Computed values

Task: estimate the DFT (r2SCAN) result for PrAsO4 (praseodymium(III) arsenate) in I41/a, no. 88.
Answer: shear elastic modulus 61.1 GPa, Young's modulus (Y) 161 GPa, Poisson's ratio ν 0.32, calculated density 5.97 g cm⁻³, bulk modulus 145 GPa and universal elastic anisotropy index 0.56

Q: What does DFT (r2SCAN) give for Ho3Cu4Ge4 in Immm?
A: The shear elastic modulus is 76.2 GPa, the Young's modulus (Y) is 186 GPa, the Poisson's ratio ν is 0.22, the calculated density is 9.14 g cm⁻³, the bulk modulus is 110 GPa and the universal elastic anisotropy index is 0.09.

Q: What does DFT (r2SCAN) give for Ac(OH)3 in P63/m, no. 176?
A: The shear elastic modulus is 18.6 GPa, the Young's modulus (Y) is 50.0 GPa, the Poisson's ratio ν is 0.34, the calculated density is 5.86 g cm⁻³, the bulk modulus is 51.7 GPa and the universal elastic anisotropy index is 0.98.

Q: What does DFT (r2SCAN) give for BaNbRuAs2 in I-4m2, no. 119?
A: The shear elastic modulus is 25.1 GPa, the Young's modulus (Y) is 68.4 GPa, the Poisson's ratio ν is 0.36, the calculated density is 7.09 g cm⁻³, the bulk modulus is 82.7 GPa and the universal elastic anisotropy index is 0.14.

Q: What does DFT (r2SCAN) give for Pr2BiO2 in I4/mmm, no. 139?
A: The shear elastic modulus is 32.1 GPa, the Young's modulus (Y) is 83.1 GPa, the Poisson's ratio ν is 0.29, the calculated density is 7.52 g cm⁻³, the bulk modulus is 66.2 GPa and the universal elastic anisotropy index is 0.49.

Q: What does r2SCAN+rVV10 give for BiCuSnTe3 in P21/m, no. 11?
A: The shear elastic modulus is 14.6 GPa, the Young's modulus (Y) is 37.7 GPa, the Poisson's ratio ν is 0.29, the calculated density is 7.00 g cm⁻³, the bulk modulus is 26.2 GPa and the universal elastic anisotropy index is 3.7.

Task: estimate the DFT (r2SCAN) result for WCo2B4 in Immm, no. 71.
Answer: shear elastic modulus 202 GPa, Young's modulus (Y) 504 GPa, Poisson's ratio ν 0.25, calculated density 10.1 g cm⁻³, bulk modulus 333 GPa and universal elastic anisotropy index 0.03

Q: What does DFT (r2SCAN) give for Sr2Pd2Sn in C2/c?
A: The shear elastic modulus is 22.3 GPa, the Young's modulus (Y) is 59.0 GPa, the Poisson's ratio ν is 0.32, the calculated density is 6.59 g cm⁻³, the bulk modulus is 55.7 GPa and the universal elastic anisotropy index is 0.26.

Q: What does r2SCAN+rVV10 give for Rb2AgVSe4 in Fddd, no. 70?
A: The shear elastic modulus is 8.5 GPa, the Young's modulus (Y) is 22.2 GPa, the Poisson's ratio ν is 0.31, the calculated density is 4.45 g cm⁻³, the bulk modulus is 19.0 GPa and the universal elastic anisotropy index is 2.0.

Q: What does DFT (r2SCAN) give for MgZn8 in I4/mmm?
A: The shear elastic modulus is 11.7 GPa, the Young's modulus (Y) is 33.5 GPa, the Poisson's ratio ν is 0.43, the calculated density is 6.80 g cm⁻³, the bulk modulus is 79.3 GPa and the universal elastic anisotropy index is 9.3.

Q: What does DFT (r2SCAN) give for Rh5Ir2Pt in I4/mmm, no. 139?
A: The shear elastic modulus is 170 GPa, the Young's modulus (Y) is 430 GPa, the Poisson's ratio ν is 0.26, the calculated density is 16.2 g cm⁻³, the bulk modulus is 302 GPa and the universal elastic anisotropy index is 0.20.

Q: What does DFT (r2SCAN) give for Ca2Pd3ZnSi4 in P-4m2, no. 115?
A: The shear elastic modulus is 38.2 GPa, the Young's modulus (Y) is 102 GPa, the Poisson's ratio ν is 0.34, the calculated density is 5.49 g cm⁻³, the bulk modulus is 106 GPa and the universal elastic anisotropy index is 0.32.